First-principles data

1. LaGaO<sub>2</sub>S (space group P4mm, no. 99): r2SCAN average partial charge on lanthanum by Bader partitioning 2.06 e, average partial charge on gallium by Bader partitioning 1.82 e, average partial charge on oxygen by Bader partitioning -1.33 e, average partial charge on sulfur by Bader partitioning -1.21 e
2. AgCoAsO<sub>4</sub> (space group I-4, no. 82): r2SCAN+U average partial charge on silver by Bader partitioning 0.69 e, average partial charge on cobalt by Bader partitioning 1.42 e, average partial charge on arsenic by Bader partitioning 2.80 e, average partial charge on oxygen by Bader partitioning -1.23 e
3. K3Sc3NpS8 (space group R-3m): r2SCAN+rVV10 average partial charge on potassium by Bader partitioning 0.81 e, average partial charge on scandium by Bader partitioning 1.89 e, average partial charge on neptunium by Bader partitioning 2.02 e, average partial charge on sulfur by Bader partitioning -1.27 e
4. Sc<sub>12</sub>Co<sub>6</sub>Al (space group Im-3, no. 204): r2SCAN average partial charge on scandium by Bader partitioning 1.25 e, average partial charge on cobalt by Bader partitioning -1.89 e, average partial charge on aluminum by Bader partitioning -2.60 e
5. Y<sub>2</sub>Ni<sub>4</sub>PdGa<sub>3</sub> (space group P-4m2, no. 115): r2SCAN average partial charge on yttrium by Bader partitioning 1.73 e, average partial charge on nickel by Bader partitioning -0.59 e, average partial charge on palladium by Bader partitioning -0.74 e, average partial charge on gallium by Bader partitioning -0.12 e
6. La<sub>2</sub>YAgS<sub>5</sub> (space group Cmc2<sub>1</sub>, no. 36): r2SCAN average partial charge on silver by Bader partitioning 0.32 e, average partial charge on lanthanum by Bader partitioning 1.93 e, average partial charge on yttrium by Bader partitioning 2.01 e, average partial charge on sulfur by Bader partitioning -1.24 e
7. C<sub>14</sub>H<sub>15</sub>NO<sub>4</sub> (space group P-1, no. 2): r2SCAN+rVV10 average partial charge on carbon by Bader partitioning 0.32 e, average partial charge on hydrogen by Bader partitioning 0.11 e, average partial charge on oxygen by Bader partitioning -1.21 e, average partial charge on nitrogen by Bader partitioning -1.26 e
8. BaMg<sub>4</sub>Si<sub>3</sub> (space group P4/mmm, no. 123): r2SCAN average partial charge on barium by Bader partitioning 1.18 e, average partial charge on magnesium by Bader partitioning 1.52 e, average partial charge on silicon by Bader partitioning -2.42 e